Ba2TiSnO6 [P4/mmm, tetragonal], (110) biaxial strain, ε = -1% / rigid-ion Morse (force field) / atomic volume 13 Å^3/atom
AgCu3O2 [R-3m, rhombohedral] / PBEsol (remark: doubtful) / εs 11
La2MnSnO6 [C2/m, monoclinic], -2% uniaxial deformation along [100] / PET-OMat-S (machine-learned potential) / atomic volume 14 Å^3/atom
NbWS3Se [P3m1, trigonal], (0001) biaxial strain, ε = -1.5% / rev-vdW-DF2 / a-axis lattice constant 3.231 angstrom / c-axis lattice parameter 12.42 angstrom / mass density 6.682 g/cm3 / average nearest-neighbor distance 2.457 angstrom / shortest Se nearest-neighbour distance 2.541 angstrom / distance from selenium to the furthest atom in its first coordination sphere 2.541 angstrom
scacchite (manganese chloride) [R-3m, rhombohedral] / LDA (remark: not the ground state) / atomic volume 21 Å^3/atom
SrCl2 (strontium chloride) [I41/amd, tetragonal] / PBEsol / formation energy -2.5 eV atom⁻¹ [measured: SrCl2 (Fm-3m): formation enthalpy = -828.4 kJ/mol (298 K)]
CuAu-ordered Al0.5Ga0.5As / GFN1-xTB (tight binding) / atomic volume 23 Å^3/atom
Ba2PbOsO6 [Fm-3m, cubic], 3 GPa / PBEsol / magnetic moment per atom 0.2 Bohr magnetons per atom
Sr2ScMnO5F [Pmmm, orthorhombic], in the Sr2GaMnO5F lattice / PBEsol / average nearest-neighbor distance 2.023 angstrom / Sc-site bond length averaged over the 6 nearest neighbours 1.954 angstrom
ordered CdS0.5Se0.5 [R-3m, rhombohedral] / PBE (remark: doubtful) / density of states within about 0.2 eV of the Fermi energy 0.107 states/eV per atom
TaSiC2 [P3m1, trigonal], under biaxial strain of +1.5% in the (0001) plane, other dimensions fixed / AM05 (remark: doubtful) / density of states within about 0.4 eV of the Fermi energy 0.187 states/eV per atom
CuSbSe2 [R-3m] / PBEsol+SOC / atomic volume 21 Å^3/atom
VGeO4 [I41md, tetragonal] / PET-OMat-S (machine-learned potential) / elastic tensor component C44 124.8 GPa / Poisson's ratio (Voigt–Reuss–Hill average) 0.272 / polycrystalline longitudinal sound velocity 8.528 km/s / polycrystalline transverse sound velocity 4.772 km/s / θD from the mean sound velocity 733.8 K
TiNbCSi [R3m, rhombohedral], 6 GPa / PBE / atomic volume 13 Å^3/atom
TaNiSi2 [Pmm2, orthorhombic] / PET-OMat-S (machine-learned potential) / formation energy -0.3 eV atom⁻¹
RbAu3Se2 [P-3m1] / MACE-MPA-0 (machine-learned potential) / elastic tensor component C44 7.43 GPa / Poisson's ratio (Voigt–Reuss–Hill average) 0.319 / polycrystalline longitudinal sound velocity 1.371 km/s / polycrystalline transverse sound velocity 0.707 km/s / θD from the mean sound velocity 74.46 K